Calculated properties

| Compound | Space group | Case | Theory | Result |
|---|---|---|---|---|
| orthorhombic YNiGe₃ | Cmmm | - | r2SCAN | percentage lattice strain Δa/a at 1% volume dilatation 0.36; relative change in lattice constant b (%) for a volume expansion of 1% 0.23; percent change in lattice parameter c per 1% change in volume 0.42 |
| Cs2MnF5 | P4/mmm | at 300 K | r2SCAN+U | κ_ph ∥ a 0.78 W/(m K); b-axis lattice thermal conductivity 0.78 W/(m K); lattice part of the thermal conductivity along c 1.6 W/(m K) |